At the transition-state theory on RPBE//r2SCAN+rVV10 level, the reaction O-Cu(acac)* + HCOOH → O-Cu(O2CH)* + Hacac (co-reactant's ligand exchange; following O-H* + Cu(acac)2 → O-Cu(acac)* + Hacac; the grafted Cu is bonded to one O of the surface) on α-cristobalite SiO2(101) surface with a single-silanol density of 4.9 nm⁻² (1.63 nm² surface cell) (remark: r2SCAN+rVV10 missed its lab check on barriers; a higher saddle may lie on the way) shows a log10 of the rate constant of crossing the barrier in s⁻¹ (from the adsorbed state, 100 °C) of -2.6, a log10 of the rate constant of crossing the barrier in s⁻¹ (from the adsorbed state, 200 °C) of 0.7, a log10 of the rate constant of crossing the barrier in s⁻¹ (from the adsorbed state, 300 °C) of 2.9 and a log10 of the rate constant of crossing the barrier in s⁻¹ (from the adsorbed state, 400 °C) of 4.5.
According to PBEsol, the step edge parallel to [1-10] between (110) terraces of rhodium metal (space group No. 225) (obtained from the unreconstructed stepped (5 5 -1) surface with single-layer steps and 9.4 Å terraces) (remark: the same calculation in r2SCAN+rVV10 missed its lab check; not converged with the slab's thickness or the k-mesh) has a step formation energy per period of -2 meV and a step formation energy per length of -0.7 meV/Å.
According to harmonic transition-state theory on rev-vdW-DF2, the reaction of Al(CH3CH(CH2)CH3)3* with ZrF4* to Al(CH3CH(CH2)CH3)3F* + ZrF3* on the Al-terminated (110) face of D023 ZrAl3 (remark: this method missed its lab check on barriers; the path may rise further; only an estimate, as no saddle converged; a reactant or product has no intact minimum) has a log10 of the backward rate constant in s⁻¹ (300 °C, per site at unit coverages) of 2.5.
According to LDA, a two-layer PtSSe on HfS2 heterostructure in the AbC BaC stacking, with S-Pt-Se sequence from the bottom in the top layer (stacking listed bottom to top, anions in uppercase, layers strained to a common in-plane lattice constant) (remark: not checked against measurements) has an energy relative to AbC AcB stacking of 12.04 meV per unit cell, an interlayer spacing between the facing atomic planes of 2.801 Å, an electrostatic potential step (vacuum above minus below) of 419.7 mV, an interlayer shear mode of rigid layers of 14.7 cm-1 and an interlayer breathing mode of rigid layers of 28.7 cm-1.
According to HSE06-D3(BJ)//r2SCAN+rVV10, the reaction Al(CH3COO)* + 2 F* → Al vacancy + AlF2(CH3COO)(g) at a top Al atom (originally bonded to 6 F) on α-AlF3(01-12) at its sixfold site (1.92 nm² cell) (remark: not checked against measurements) has a desorption energy of the etch product of 6.02 eV.
At the rev-vdW-DF2 level, an ordered monolayer of the carboxylic acid C12H24O3 (R-COOH → RCOO* + ½ H2, R = 11-hydroxyundecyl) on bare (100)-oriented TiN surface (packing density 3.2 molecules/nm², 2 per supercell) (remark: this kind of calculation missed its lab check; such changes were mostly too negative) shows a change in work function on coating of -0.07 eV.
At the HSE06 level, interstitial H in amorphous In-Sn-Zn oxide (In:Sn:Zn = 4:1:1) (remark: a learned potential made the glass; not checked against measurements; the RPA puts such levels lower in energy) shows a standard deviation over samples of the transition level (+1/-1, between each charge's most stable site, counting only the hydride at -1) of 0.11 eV.
At the LDA level, α-PbO2-structured TiO2 with 1 Ga_Ti and 1 P_Ti substitutions in 8 formula units (lowest in energy of the arrangements tried, cell shape and volume relaxed) (remark: the same calculation in r2SCAN+rVV10 missed its lab check; these methods wrongly put other TiO2 phases below rutile; the α-PbO2-type cell's phonons weren't tested) shows an energy relative to the rutile phase of -22.7 meV per formula unit.
At the HSE06 level, O interstitial near the amorphous La2O3/amorphous SiO2 interface (inside the amorphous La2O3 film, 3.2 Å off interface 1, +2 state bonded to 4 lanthanum and 1 oxygen, -2 state bonded to 4 lanthanum) (remark: one site in one model; the defect moves or rebonds away from this site) shows a net spin moment (charge state +2) of 0.00 μB, a length of the O atom's shortest bond, to O (charge state +2) of 1.464 Å and an intrinsic atomic orbital (IAO) charge of the O atom (charge state +2) of -0.45 e.
At the r²SCAN level, an O vacancy near the interface of Al2O3 on As-terminated GaAs(001) (4.7 Å into the amorphous Al2O3 from interface 1, the upper As-terminated (001) face of GaAs against Al2O3, at a site bonded to 2 Al, Fermi level at the VBM of GaAs, against O2 molecules) (remark: one site in one model; not checked against measurements) shows a formation energy (charge +1) of 6.70 eV and a formation energy (charge 0) of 5.53 eV.
At the optB88-vdW//rev-vdW-DF2 level, AlH(CH3)2 adsorbed on Al/Sc-terminated Al3Sc(111) precovered with 2.5 (MeCp) per nm² (surface cell area 2.03 nm²) (remark: the same calculation in rev-vdW-DF2 missed its lab check on clean surfaces; the surface itself rearranges; the layer rearranges into a higher form than its reference, and a lower one may exist; may include a further rebuilding of the surface) shows an adsorption energy (negative if bound) of -1.27 eV.
According to PBEsol on r2SCAN geometries, Os migration by the interstitial mechanism in Ti5Si3 (space group P63/mcm) (remark: not checked against measurements; a lower, disordered structure isn't counted) has a migration barrier (along [001]) of 0.09 eV, a migration barrier (in all three dimensions) of 2.99 eV and a solution energy at the highest saddle (against bulk Os) of 1.91 eV.
At the HSE06 ΔSCF on r2SCAN+rVV10 geometries level, a surface Hf atom (bonded to 5 O and F, and to C of the adsorbate; 3.3 Å below the adsorbate-free surface's top heavy atom) beside intact adsorbed InMe3 on amorphous HfO2 bearing 6.7 fluorine atoms per square nanometer (adsorption density 0.84 nm⁻²) (remark: its lab check passed, but had no case like this; one small patch, and a learned potential made the glass; the surface is metastable, as it has a lower form; less sure for a transition metal in a compound) shows a core-level Hf 4f7/2 binding-energy shift (relative to the substrate's own line) of 0.78 eV.
At the r2SCAN ΔSCF on r2SCAN+rVV10 geometries level, a surface N atom (bonded to 3 Al, and to Ta of the adsorbate; 0.2 Å above the adsorbate-free surface's top heavy atom) beside reacted Ta(NMe2)5 (split into C8H24N4Ta (on Al and N) and C2H6N (on Al)) on AlN(10-10) (clean surface) (adsorption density 0.59 nm⁻²) (remark: its lab check passed, but had no case like this; other products may be lower) shows a core-level N 1s binding energy (from the vacuum level of the adsorbate-free surface, calibrated to one measured line) of 402.13 eV, a core-level N 1s binding-energy shift (relative to the substrate's own line) of 1.02 eV, an initial-state part of the N 1s shift (relative to the substrate's own line) of 1.29 eV and a final-state (screening) part of the N 1s shift (relative to the substrate's own line) of -0.27 eV.
At the scalar-relativistic r2SCAN level, an isolated system of two neutral lutetium atoms (lowest electronic state found, classical scattering by the repulsive part of the potential, Lu striking Lu at rest, by laboratory energy) (remark: not checked against measurements) shows a nuclear stopping cross section (at 200 eV) of 503 eV Å², a nuclear stopping cross section (at 600 eV) of 1010 eV Å², a nuclear stopping cross section (at 2000 eV) of 2050 eV Å² and a nuclear stopping cross section (at 6000 eV) of 3660 eV Å².
According to PBEsol on HSE06 geometries, the H interstitial next to a Si substitutional on La (H_i–Si_La) in A-type lanthana (charge +1, spin 1/2, about C1 symmetry, nucleus: La with 7 O at 2.32 to 2.86 Å, 3.79 Å from the atom with the most spin) (remark: this charge is never the stable one; probably depends on the cell's size) has a net spin on the atom (in its Voronoi cell) of 0.114 electrons.
According to r²SCAN, a Ga atom (bonded to 4 O; 3.54 Å from the defect) at interstitial H (charge -1; as H on metal; nearest metals In at 1.8 Å, In at 2.0 Å, Ga at 2.7 Å, Ga at 2.9 Å and Ga at 3.0 Å) in amorphous In-Ga-O with In:Ga = 1:2 (remark: such values missed their lab check; a learned potential made the glass; usually not the lowest form at this charge) has a quadrupole coupling C_Q of ⁷¹Ga of 25.7 MHz and a field-gradient asymmetry η of 0.53.
According to r²SCAN, an In atom (bonded to 6 O; 2.60 Å from the defect) at interstitial H (charge +1; as a hydroxyl; nearest metals Zn at 2.4 Å, Zn at 2.5 Å, Zn at 2.5 Å, In at 2.6 Å and Zn at 2.6 Å) in amorphous In-Zn-O with In:Zn = 1:2 (remark: not checked against measurements; a learned potential made the glass; without the cell's charged background, about 0.2 eV higher per unit of positive charge; with the core hole its sign may differ) has an initial-state In 1s binding-energy shift (relative to its element's mean in the defect-free film) of -0.13 eV and an initial-state In 1s binding-energy shift (relative to the same atom without the defect) of 0.22 eV.
At the rev-vdW-DF2 level, the reaction CHOH* → CH* + OH* on Hf/N-terminated HfN(100) shows a C-O distance in the transition state (breaking bond) of 1.80 Å, a magnitude of the transition state's imaginary frequency (rigid slab) of 346 cm-1, a net Bader charge on the adsorbate in the transition state of -0.46 e and a zero-point correction to the forward barrier of 0.01 eV.
At the HSE06 level, Tc on Ti's site in tetragonal SrTiO3 (space group I4/mcm) (charge +2, spin 1/2, about C1 symmetry, nucleus: O with 1 Ti at 1.96 Å, 1 Tc at 1.98 Å and 2 Sr at 2.73 to 2.75 Å, 1.98 Å from the atom with the most spin) (remark: some of the distortion may be the host's own) shows an isotropic ¹⁷O hyperfine coupling a of -1.65 MHz, an axial ¹⁷O hyperfine coupling b (A∥ = a + 2b) of -7.96 MHz, a quadrupole coupling eQVzz/h of ¹⁷O of -3.08 MHz, a field-gradient asymmetry η of 0.17, a net spin on the atom (in its Voronoi cell) of 0.052 electrons and a net p spin on the atom (in its PAW sphere) of 0.033 electrons.
According to r²SCAN, ZrO2 (space group P21/c) (baddeleyite structure, axes a < b < c, β = 99°, in shear on (110) along [001], other stresses relaxed) (remark: not checked against measurements; the crystal gives way abruptly) has an engineering shear strain at the peak stress of 13.1 %.
According to rev-vdW-DF2//r2SCAN+rVV10, the removal of one surface atom as VCl4(g) on initially bare VN(100), after replacing 6.0 N per nm² by 3 Cl each (0.67 nm² surface cell) (remark: not checked against measurements; a rebuilt layer, which a real surface needn't reach; an upper bound; its electronic state is in doubt) has a removal energy (at the easiest site found, with any ligands taken from the surface) of 2.12 eV.
According to r2SCAN with HSE06 band edges, a Pd substitutional on Y (PdY) in Al3N4Y (space group No. 8) (ordered alloy) (remark: such peaks were too low in GaN) has an emission peak if radiative (hole capture at charge -1) of 1.60 eV.
At the HSE06 on r2SCAN+rVV10 geometries level, polar orthorhombic (Pca21) Hf0.5Zr0.5O2 with Ti on 12.5% of the cation sites ((001) film with εxx = εyy = -2% in the film plane, one Hf14Zr14Ti4O64 SQS supercell, homogeneous reversal, former spacer layers carrying the polarization afterwards and former polar layers acting as spacers) shows a calculated band gap (at the transition state) of 4.69 eV.
At the r2SCAN with a full core hole level, an O atom (neighbours Ga at 1.80 Å (which has 4 O), Ga at 1.84 Å (4 O), Ga at 2.10 Å (5 O); 2.5 Å from the defect) at an O vacancy (charge 0; the missing O was bonded to 4 Ga; nearest metals Ga at 1.2 Å, Ga at 1.7 Å, Ga at 2.2 Å, Ga at 2.5 Å and Ga at 3.5 Å) in amorphous Ga2O3 (1 eV broadening, energy scale calibrated to ZnO's measured peak) (remark: not checked against measurements; a learned potential made the glass) shows a peak cross-section of the O K-edge absorption (1st of 4 peaks) of 1.36 Mb, a peak cross-section of the O K-edge absorption (2nd of 4 peaks) of 0.75 Mb, a peak cross-section of the O K-edge absorption (3rd of 4 peaks) of 0.51 Mb and a peak cross-section of the O K-edge absorption (4th of 4 peaks) of 0.43 Mb.
According to HSE06, an O interstitial (O_i) in C-type yttria (total magnetization (μB): 1 for q = -1, 0 for q = -2) (remark: one charge is never the lowest (negative U); such values missed their lab check) has an emission width at 0 K (electron capture at charge -1) of 0.64 eV.
At the PBEsol at r2SCAN's lattice level, B on Ga's site next to a vacancy of N in wurtzite GaN (space group P63mc) (charge +1, C3v symmetry) shows a mean distance from B to 3 N neighbours (for the defect's B) of 1.531 Å.
According to PBE0-D3(BJ)//ωB97X-D3(BJ), the pre-reaction complex of the gas-phase ligand exchange MoO2Cl2 + Ga(CH3)3 → MoO2(CH3)Cl + Ga(CH3)2Cl (spin-zero state) (remark: not checked against measurements) has an enthalpy at 298 K relative to the separated reactants of -25.4 kJ/mol.
At the HSE06 level, a W substitutional on Hf next to an Al substitutional on Hf (WHf–AlHf) in HZO (space group No. 7) (polar orthorhombic phase, Hf and Zr in alternate (001) planes, charge -1, spin 1, about C1 symmetry, nucleus: W with 7 O at 1.98 to 2.31 Å, part of the defect and with the most spin) (remark: transition-metal guests' couplings missed their lab check; the orbital term is left out, and may be large; the isotropic part lacks core polarization; in a test radical the isotropic part was over 25% off the all-electron value) shows an axial ¹⁸³W hyperfine coupling b (A∥ = a + 2b) of 10.1 MHz.
At the r2SCAN+rVV10//rev-vdW-DF2 level, Al(CH3)3 adsorbed on Al-terminated θ-CuAl2(001) precovered with 3.8 (Cp) per nm² (surface cell area 1.83 nm²) (remark: the same calculation in rev-vdW-DF2 missed its lab check on clean surfaces; the surface itself rearranges; the search may have missed a lower arrangement of the layer) shows an adsorption energy (negative if bound) of -0.93 eV.
According to HSE06 at r2SCAN's lattice, the N interstitial next to a Si-on-C antisite defect (N_i–Si_C) in 4H-silicon carbide (4H, q = +1, C1 defect symmetry) has a mean distance from N to 3 Si neighbours (for the defect's N) of 1.687 Å.
At the optB88-vdW//rev-vdW-DF2 level, SiHCl3 adsorbed on Si-terminated Mo3Si(110) precovered with 16.3 O per nm² (1.35 nm² cell) (remark: the same calculation in rev-vdW-DF2 missed its lab check on clean surfaces; the surface itself rearranges; the layer rearranges into a lower form than its reference; the search may have missed a lower arrangement of the layer; may include a further rebuilding of the surface; it binds differently on the clean surface) shows a change in adsorption energy from the clean surface (positive if weaker) of 0.02 eV.